[DFT-r2SCAN] RaSiO₃ [Pnma]: bulk modulus = 54 GPa
[DFT-r2SCAN] Li2SiO3 [Cmc21]: bulk modulus = 82 GPa
[DFT-r2SCAN] intermetallic HfMn [Pm-3m]: bulk modulus = 67 GPa
[DFT-PBEsol] B2 NiGa [Pm-3m]: bulk modulus = 178 GPa
[DFT-r2SCAN] MoOsB₄ (molybdenum osmium boride) [P-6m2]: bulk modulus = 322 GPa
[r²SCAN+rVV10] KBeP3O9 [P212121]: bulk modulus = 38 GPa
[DFT-r2SCAN] Cs₆K₄Pd₃Pt₂C₁₀ [C2/m]: bulk modulus = 36 GPa
[DFT-r2SCAN] Rb₂Mo₃O₉(SeO₃) [P31c]: bulk modulus = 45 GPa